First-principles data

At the HSE level, Ag<sub>2</sub>GeRaS<sub>4</sub> in I-42m shows a calculated electronic band gap of 1.70 eV.
At the DD-r²SCANH level, ordered Sc<sub>0.5</sub>Al<sub>0.5</sub>N in Pmc2<sub>1</sub> shows a calculated electronic band gap of 4.81 eV.